| compound | symmetry | functional | result |
|---|---|---|---|
| VP2O7 | C2/c, monoclinic | r2SCAN+U | slope of E_g versus pressure -59.8 meV/GPa; theoretical band gap volume deformation potential 1.70 eV; theoretical slope of the minimum direct gap vs. ln(V/V_0) 1.70 eV; d ln μ/d ln V of the magnetic moment μ 0.06; hydrostatic bulk modulus 28.5 GPa |
| SrYAgSe3 | P2_1/m, monoclinic | r2SCAN+rVV10 | slope of E_g versus pressure -39.4 meV/GPa; theoretical band gap volume deformation potential 1.92 eV; theoretical slope of the minimum direct gap vs. ln(V/V_0) 1.51 eV; hydrostatic bulk modulus 48.7 GPa |